PBE+D3(BJ) predicts that SrPbAsI in Pmm2 has a cell volume per atom of 45.3 Å³ per atom.
rVV10 gives AlBN2 in Pmm2 (at 1.5 GPa) a cell volume per atom of 10.9 Å³ per atom.
GGA-PBE predicts that GeO$_{6}$Ti$_{2}$ in C2 has a formation energy from the elements of -2.49 eV per atom.
PBE+D3(BJ) gives NbS$_{2}$Se$_{2}$Ta in P3m1 (-1.5% (0001) biaxial strain) a strain perpendicular to the (0001) plane of 0.528 %.